compound, space group, case, theory, result, measured
FeRuZnSi, I-4m2, -, r2SCAN meta-GGA, largest atomic moment 2.51 μB; magnetisation 0.00 T; size of the spin polarisation at Fermi level 0.0 %; lead of parallel spins over the best other order -103.1 meV per magnetic atom, -
La3Pt4Ge4, Imm2, -, r2SCAN meta-GGA, energy of formation -1.03 eV/atom, -
TlFeF3, Cmmm, -, r2SCAN+U, largest atomic moment 3.49 μB; magnetisation 0.00 T; lead of parallel spins over the best other order -35 meV per magnetic atom, -
V2SnC MAX phase, -, -, r2SCAN meta-GGA, volume 13.5 Å³/atom, -
Li2BeGeO4, I-4, -, r2SCAN meta-GGA, density 3.56 g/cm³; energy above competing phases 18 meV/atom; cohesive energy 5.13 eV/atom, -
FeIn2Se4, R3m, -, r2SCAN+rVV10, largest atomic moment 3.30 μB; magnetisation 0.00 T; size of the spin polarisation at Fermi level 0.0 %, -
KFe3O6, P6322, -, r2SCAN+U, density 3.46 g/cm³, -
hexagonal LiZnSb, P63mc, -, r2SCAN meta-GGA, net moment 0.00 μB/atom, -
ZrNi4As2, P42/mnm, -, r2SCAN meta-GGA, density 8.58 g/cm³; cohesive energy 4.86 eV/atom; states at Fermi level 0.74 per eV per atom, -
Rb2KScF6, I4/m, -, r2SCAN meta-GGA, net moment 0.00 μB/atom, -
LuNi3Zn2, P6/mmm, -, r2SCAN meta-GGA, volume 14.1 Å³/atom, -
Mn4FeCo2, R-3m, -, r2SCAN meta-GGA, largest atomic moment 3.47 μB; magnetisation 0.91 T; size of the spin polarisation at Fermi level 11 %; lead of parallel spins over the best other order -93 meV per magnetic atom, -
RuP4H4, C2/m, -, r2SCAN meta-GGA, volume 11.8 Å³/atom, -
Pd15P2, R-3, -, r2SCAN meta-GGA, net moment 0.00 μB/atom, -
NaAlSiO4, P213, -, r2SCAN meta-GGA, energy of formation -2.96 eV/atom, "NaAlSiO4 (nepheline, P63): formation enthalpy = -490.9 kcal/mol (298 K)"
SnGeSeS, R3m, -, r2SCAN+rVV10, volume 24.0 Å³/atom, -
CCl4, I-42m, -, PBE+D3, calculated band gap 4.16 eV, -
CsEu2Br4Cl, I4/mcm, -, r2SCAN+rVV10, density 5.14 g/cm³; energy above competing phases 18 meV/atom; cohesive energy 3.97 eV/atom, -
CsYI3, P63/mmc, -, r2SCAN+rVV10, net moment 0.00 μB/atom, -
Ba4Mn2Nb2O11, C2/m, -, r2SCAN+U, largest atomic moment 3.94 μB; lead of parallel spins over the best other order -33 meV per magnetic atom, -
Cu2MnFeS4, I-42m, -, r2SCAN meta-GGA, volume 18.5 Å³/atom, -
TcCoB2, Pnma, -, r2SCAN meta-GGA, energy of formation -0.24 eV/atom, -
trigonal Cs3Sb2Br9, -, -, DFT (PBE), density 3.95 g/cm³; energy above competing phases -71 meV/atom; cohesive energy 2.64 eV/atom, -
CaCl2, P42/nmc, -, r2SCAN+rVV10, energy of formation -2.77 eV/atom, CaCl2 (Pnnm): formation enthalpy = -2.751 eV/atom (298 K)
LaGaN2, P21/c, -, DFT (PBE), density 6.35 g/cm³; cohesive energy 5.14 eV/atom, -
Ca3MnO4, P2/c, -, r2SCAN+U, volume 13.0 Å³/atom, -
CsK4Br5, Immm, -, r2SCAN meta-GGA, net moment 0.00 μB/atom, -
K3PdP2I, P21/m, -, DD-r2SCANH with spin-orbit coupling, calculated band gap 2.35 eV, -
Hf2OsRhP2, P21/m, "wavelength: 633, thickness: 10", "r2SCAN, from the optical spectrum", plasma energy of the free electrons 2.34 eV, -
Co2P, Fm-3m, -, r2SCAN+rVV10, energy of formation -0.47 eV/atom, "Co2P (Pnma): formation enthalpy = -196 kJ/mol, or -0.677 eV/atom (298 K)"
Au3Hg, R-3m, -, r2SCAN meta-GGA, density 17.68 g/cm³; energy above competing phases 76 meV/atom; cohesive energy 2.62 eV/atom; states at Fermi level 0.26 per eV per atom, -
CrBS3, R-3c, -, r2SCAN meta-GGA, net moment 0.00 μB/atom, -